Within EAM (force field), monoclinic Pt$_{2}$AuAg$_{8}$ (space group #12) (remark: without LO-TO splitting) is found to have a highest-frequency Γ mode without LO–TO splitting of 178 cm^-1.
Within ωB97X, a neutral S vacancy (site 5 of 5) in MgZn7S5Se3 (space group Cm) (32-atom cell) is found to have a calculated largest eigenvalue gap in the neighborhood of the Fermi level of 6.534 eV and a calculated energy gap between occupied and unoccupied states of 6.534 eV.